Calculated properties

Task: estimate the PBEsol on HSE06 geometries result for a vacancy of O next to a vacancy of O in alpha-quartz GeO2 in P3121 (charge +1, spin 1/2, about C1 symmetry, nucleus: Ge with 2 O at 1.78 Å and 1 Ge at 2.56 Å, with the most spin) (remark: this charge is never the stable one).
Answer: quadrupole coupling eQVzz/h of ⁷³Ge 31.9 MHz and net spin on the atom (in its Voronoi cell) 0.460 electrons